compound & case & theory & remark & result \\
\hline
In-Ga-Zn oxide (amorphous, 3:2:1 metal atomic ratio) & O atom (bonded to 2 In and 1 Ga; to 3 In and 1 Ga without the defect; 3.86 Å from the defect) at an O vacancy with one H 2.3 Å away (charge -1; as H on metal; the missing O was bonded to 2 In and 2 Ga; the metals nearest to the vacant site are In at 1.8 Å, Ga at 2.2 Å, In at 2.4 Å, Ga at 2.4 Å and In at 2.8 Å) & HSE06 on r2SCAN geometries & such values missed their lab check; a learned potential made the glass; metals trap two of the electrons, and in HSE06 such forms are almost never as stable as charge +1 & C_Q(¹⁷O) 4.57 MHz \\
*CH$_3$C(O)CHCHCHCH → *CH$_2$C(O)CHCHCHCH + *H over Pt(111) & - & r2SCAN+rVV10//rev-vdW-DF2 & not checked against measurements & surface reaction energy ΔE, each adsorbate in its own cell -0.22 eV \\
In-Ga-Zn oxide (amorphous, 2:1:3 metal atomic ratio) & H atom (of a hydroxyl; nearest O at 0.967 and 2.50 Å; its O has Zn at 2.06 Å (which has 4 O), Zn at 2.07 Å (4 O), In at 2.27 Å (5 O)) at an O vacancy holding two H (charge +2; as one H on metal and a hydroxyl; the missing O was bonded to 3 In and 1 Zn; nearest metals In at 2.1 Å, In at 2.1 Å, Zn at 2.5 Å, In at 2.6 Å and Zn at 3.2 Å) & HSE06 on r2SCAN geometries & such values missed their lab check, which had only other elements; a learned potential made the glass & ²H quadrupole coupling constant C_Q 0.302 MHz; EFG asymmetry parameter η 0.01 \\
Si at the Σ3(110) twist GB in bcc W & solute concentration per unit boundary area: 1.17 nm⁻² & RPBE & the same calculation in r2SCAN missed its lab check & energy change on moving the solute from its most stable bulk W site to the most stable segregation site (negative if bound) -0.31 eV \\